At the HSE06 hybrid DFT level, the Sn adatom defect in free-standing monolayer InSe (remark: such sites, shapes and spins missed their lab check) shows a height of the Sn atom above the sheet's outer atomic plane (charge +1) of 1.99 Å, a Bader charge of the Sn atom (charge +1) of 0.63 e, a net spin moment (charge 0) of 0.0 μB, a distance from the Sn atom to its nearest neighbour, Se (charge 0) of 2.66 Å, a height of the Sn atom above the sheet's outer atomic plane (charge 0) of 1.76 Å and a Bader charge of the Sn atom (charge 0) of 0.92 e.